DFT results

compound & symmetry & theory & remark & theoretical E_gap [eV] & expt. \\
\hline
SiTeO4 & P21/m & HSE06 & - & 5.3 & - \\
hexagonal AuKTe & P63/mmc & r2SCAN+rVV10 & - & 0.0 & - \\
skutterudite cobalt triarsenide & - & r²SCAN & - & 0.2 & band gap = 0.25 eV (skutterudite, approximate) \\
RbNaSm2O4 & P63/mmc & HSE06 & 4f levels left out & 5.4 & - \\
BaCaLuSi2O2N2F5 & I-4 & r²SCAN & - & 1.7 & - \\
spinel dimagnesium silicate & - & an optimally tuned hybrid & - & 8.8 & Mg2SiO4 (forsterite, Pnma): band gap = 8.7 eV (300 K, normal-incidence specular reflectance) \\
tetragonal Mg2Li4GeSe2 & I-4m2 & r2SCANh & - & 1.3 & - \\
NiSnP2S6 & R3 & HSE06 & - & 1.4 & - \\